MEAM (force field) predicts that Co3Cu4 (I4mm) has a Voigt–Reuss–Hill shear modulus of 65.71 GPa, a VRH Young's modulus of 173.9 GPa, an elastic modulus C11 of 265.2 GPa, an elastic modulus C12 of 84.80 GPa, an elastic modulus C13 of 136.8 GPa and an elastic modulus C33 of 226.0 GPa. DFT-PBEsol predicts that Ca4ZnO5 (I4) has a Voigt–Reuss–Hill shear modulus of 66.73 GPa, a VRH Young's modulus of 167.7 GPa, an elastic modulus C11 of 211.9 GPa, an elastic modulus C12 of 92.14 GPa and an elastic modulus C13 of 62.57 GPa. DFT-PBEsol gives Ga3NPAs (Imm2) a Voigt–Reuss–Hill shear modulus of 54.03 GPa, a VRH Young's modulus of 136.8 GPa, a Hill-averaged Poisson ratio of 0.266, a theoretical Vickers hardness (Hv, empirical model) of 8.159 GPa, a polycrystalline longitudinal sound velocity of 5.720 km s⁻¹ and a polycrystalline transverse sound velocity of 3.228 km s⁻¹. SevenNet-0+D3(BJ) (machine-learned potential) gives ScGe2TaO8 (I-4m2) a Voigt–Reuss–Hill shear modulus of 79.59 GPa, a VRH Young's modulus of 211.5 GPa, an elastic modulus C11 of 351.2 GPa, an elastic modulus C12 of 98.62 GPa, an elastic modulus C13 of 137.8 GPa and an elastic modulus C33 of 416.5 GPa. PET-MAD-S 1.6 (machine-learned potential) predicts that Cu3SbTe4 (Pmn21) has a Voigt–Reuss–Hill shear modulus of 14.43 GPa, a VRH Young's modulus of 39.47 GPa, a Hill-averaged Poisson ratio of 0.367, a polycrystalline longitudinal sound velocity of 3.364 km s⁻¹, a polycrystalline transverse sound velocity of 1.540 km s⁻¹ and an elastic Debye temperature θD of 170.0 K. PET-MAD-S 1.6 (machine-learned potential) predicts that AgIn8 (I4/mmm) has a Voigt–Reuss–Hill shear modulus of 2.31 GPa, a VRH Young's modulus of 6.82 GPa, an elastic modulus C11 of 48.70 GPa, an elastic modulus C12 of 46.21 GPa, an elastic modulus C13 of 40.68 GPa and an elastic modulus C33 of 53.14 GPa. PET-OMat-S (machine-learned potential) gives HfZrIr2Sb2 (P-42m) a Voigt–Reuss–Hill shear modulus of 59.94 GPa, a VRH Young's modulus of 157.8 GPa, an elastic modulus C11 of 228.6 GPa, an elastic modulus C12 of 101.2 GPa, an elastic modulus C13 of 101.1 GPa and an elastic modulus C33 of 222.1 GPa. PET-OMat-S (machine-learned potential) predicts that RhPtNiGa (F-43m) has a Voigt–Reuss–Hill shear modulus of 34.66 GPa, a VRH Young's modulus of 98.19 GPa, an elastic modulus C11 of 197.4 GPa, an elastic modulus C12 of 194.9 GPa, an elastic modulus C44 of 109.5 GPa and a Hill-averaged Poisson ratio of 0.416.